First-principles data

Crystal	Space group	Case	Functional	Remark	Result
orthorhombic CuIrLa	Imma	(011) surface plane	DFT-r2SCAN	-	work function φ 2.91 eV
cubic O6Sc3Y	Ia-3	ion: Cu, by: interstitial, directions: 1	r²SCAN (on a learned potential's structures, which DFT didn't relax again where its forces were small, with any size correction from that potential's own relaxations)	-	interstitial Cu migration barrier along the lowest-energy path 0.755 eV
Ni4Ga3Si	Im-3m	neutral Ni vacancy	DFT-r2SCAN	-	change in total cell magnetization due to one vacancy 0.00 μ_B
LaMo6Se8	R-3	(11-20) surface	DFT-r2SCAN	-	surface energy 0.48 J m-2
Fe2Co2Al	R-3m	-	r²SCAN+rVV10	-	highest magnetic moment on any atom 2.82 μ_B; μ_0M_s 1.71 T; magnitude of the spin polarisation of the Fermi-level density of states 24 %; E(lowest non-FM order) − E(FM) 179 meV per magnetic atom
tetragonal Al2BeN4Si	I-42m	-	derived from a search for surface states (r²SCAN)	may differ on a face or cut of like energy	fraction of the bulk semilocal band gap retained at the surface 78 %
tetragonal Hf3Si2	P4/mbm	-	DFT-r2SCAN	-	r2SCAN-calculated hydrogen adsorption energy ΔE_H -1.33 eV
monoclinic Ni8O32Rh15Ti	Cm	-	r²SCAN+U	-	volume 11.0 Å³ per atom